Simulation summary

Calculations on Cu3Au-type HfRh$_{3}$ (r2SCAN-relaxed structure) with LAK yield an average carrier speed at the Fermi level of 5.86 ×10⁵ m/s.

Calculations on LuPtAl in #62 (r2SCAN-optimized geometry with lattice parameters b < a < c) with HSE06 hybrid DFT yield an average carrier speed at the Fermi level of 6.80 ×10⁵ m/s.

Calculations on Chevrel-phase Mo$_{3}$S$_{4}$ (r2SCAN-relaxed structure) with r2SCAN meta-GGA yield an average carrier speed at the Fermi level of 2.02 ×10⁵ m/s.

With r2SCAN with spin–orbit coupling, we obtain for LuRuGe in Pnma (r2SCAN structure, axes b < a < c) an average carrier speed at the Fermi level of 3.11 ×10⁵ m/s.